{"formula": "Mo", "sg": "Im3̄m, #229", "case": "at 2 gigapascals", "xc": "DFT (LDA)", "density of states within about 0.2 eV of the Fermi energy [states/eV per atom]": 0.620, "mean Fermi velocity ⟨vF⟩ [10⁵ m/s]": 8.103}
{"formula": "ordered W₀.₅Mo₀.₅C", "sg": "R3̄m, #166", "xc": "SCAN", "density of states within about 0.2 eV of the Fermi energy [states/eV per atom]": 0.546, "mean Fermi velocity ⟨vF⟩ [10⁵ m/s]": 6.538}
{"formula": "ordered In₀.₇₅Ga₀.₂₅", "sg": "Cmmm, #65", "case": "at 4 gigapascals", "xc": "DFT-PBEsol", "density of states within about 0.2 eV of the Fermi energy [states/eV per atom]": 0.414}
{"formula": "Zr₃Sn", "sg": "Fm3̄m, #225", "case": "uniaxial [111] strain of +3%", "xc": "DFT-PBE", "density of states within about 0.2 eV of the Fermi energy [states/eV per atom]": 1.477, "mean Fermi velocity ⟨vF⟩ [10⁵ m/s]": 2.164, "strain energy [meV/atom]": 6.964, "σ (uniaxial, tension positive) [GPa]": 3.250}
{"formula": "Ni₃Cd₃Se₄", "sg": "Pm, #6", "xc": "DFT (LDA)", "density of states within about 0.2 eV of the Fermi energy [states/eV per atom]": 0.504}
{"formula": "LiPdGa2", "sg": "Fm-3m", "case": "at 5 GPa", "xc": "DFT-PBEsol", "density of states within about 0.2 eV of the Fermi energy [states/eV per atom]": 0.207, "mean Fermi velocity ⟨vF⟩ [10⁵ m/s]": 11.15}
{"formula": "TaZn2", "sg": "Fd-3m", "xc": "DFT-r2SCAN", "density of states within about 0.2 eV of the Fermi energy [states/eV per atom]": 0.363}
{"formula": "δ-TiN", "xc": "DFT-PBEsol", "density of states within about 0.2 eV of the Fermi energy [states/eV per atom]": 0.406, "mean Fermi velocity ⟨vF⟩ [10⁵ m/s]": 7.272}
{"formula": "Sr₂NbTiO₆", "sg": "P4/mmm, #123", "case": "under +0.75% shear between [110] and [001]", "xc": "optB88-vdW", "density of states within about 0.2 eV of the Fermi energy [states/eV per atom]": 0.200, "strain energy [meV/atom]": 0.207, "tangential stress [GPa]": 0.689}
{"formula": "Ta3NiSi4", "sg": "Pm", "xc": "rSCAN", "density of states within about 0.2 eV of the Fermi energy [states/eV per atom]": 0.410}
{"formula": "Ti₄WC₅", "sg": "R3̄m, #166", "case": "uniaxial [0001] strain of +2%", "xc": "DFT-PBE", "density of states within about 0.2 eV of the Fermi energy [states/eV per atom]": 0.222}
{"formula": "AuPb₄", "sg": "Ccce, #68", "case": "relaxed from Ccce", "xc": "DFT-PBEsol", "density of states within about 0.2 eV of the Fermi energy [states/eV per atom]": 0.500}
{"formula": "MnRhNiSn", "sg": "F-43m", "xc": "DFT (LDA)", "density of states within about 0.2 eV of the Fermi energy [states/eV per atom]": 0.753, "mean Fermi velocity ⟨vF⟩ [10⁵ m/s]": 3.956, "spin polarisation near the Fermi level [%]": -30.91, "highest spin moment of any atom [Bohr magnetons]": 3.387}
{"formula": "AuAgSn₃", "sg": "C2, #5", "xc": "revPBE", "density of states within about 0.2 eV of the Fermi energy [states/eV per atom]": 0.374}
{"formula": "ZnAl₂GeO₆", "sg": "P6̄m2, #187", "case": "at 4.5 gigapascals", "xc": "rev-vdW-DF2", "density of states within about 0.2 eV of the Fermi energy [states/eV per atom]": 0.086}
{"formula": "MnRh₃B₂C₂", "sg": "P6̄m2, #187", "case": "+2.4% strain along [0001], no Poisson relaxation", "xc": "DFT (LDA)", "density of states within about 0.2 eV of the Fermi energy [states/eV per atom]": 0.301, "strain energy [meV/atom]": 4.795, "σ (uniaxial, tension positive) [GPa]": 7.664}
{"formula": "Ca₂PtZn", "sg": "Amm2, #38", "xc": "DFT-PBE", "density of states within about 0.2 eV of the Fermi energy [states/eV per atom]": 0.567, "mean Fermi velocity ⟨vF⟩ [10⁵ m/s]": 4.848}
{"formula": "Heusler MnFe₂Si", "xc": "SCAN", "density of states within about 0.2 eV of the Fermi energy [states/eV per atom]": 0.904, "mean Fermi velocity ⟨vF⟩ [10⁵ m/s]": 1.492, "spin polarisation near the Fermi level [%]": 99.92, "highest spin moment of any atom [Bohr magnetons]": 2.825}
{"formula": "K₂ZrWO₆", "sg": "P4/mmm, #123", "case": "at 9 gigapascals", "xc": "DFT-PBE", "density of states within about 0.2 eV of the Fermi energy [states/eV per atom]": 0.098}
{"formula": "AgLi5AlSn", "sg": "R3m", "case": "-0.8% uniaxial strain along [0001]", "xc": "DFT-PBEsol", "density of states within about 0.2 eV of the Fermi energy [states/eV per atom]": 0.322, "strain energy [meV/atom]": 0.390, "σ (uniaxial, tension positive) [GPa]": -0.751}
{"formula": "FeMn", "sg": "P4/mmm, #123", "xc": "DFT-PBEsol", "remark": "doubtful: a missing or small moment may come from starting with too little spin, or none", "density of states within about 0.2 eV of the Fermi energy [states/eV per atom]": 1.504, "mean Fermi velocity ⟨vF⟩ [10⁵ m/s]": 3.207}
{"formula": "AlB2-type HfB₂", "case": "uniaxial [0001] strain of -0.8%", "xc": "DFT (LDA)", "density of states within about 0.2 eV of the Fermi energy [states/eV per atom]": 0.099, "strain energy [meV/atom]": 0.995, "σ (uniaxial, tension positive) [GPa]": -3.556}
{"formula": "La₂PbHfO₆", "sg": "P4/mmm, #123", "xc": "DFT-r2SCAN", "remark": "doubtful", "density of states within about 0.2 eV of the Fermi energy [states/eV per atom]": 0.620}
{"formula": "RuRh", "sg": "Cmmm, #65", "case": "fixed RuAg cell", "xc": "DFT-PBEsol", "density of states within about 0.2 eV of the Fermi energy [states/eV per atom]": 1.902, "mean Fermi velocity ⟨vF⟩ [10⁵ m/s]": 3.685, "spin polarisation near the Fermi level [%]": -7.84, "highest spin moment of any atom [Bohr magnetons]": 0.327}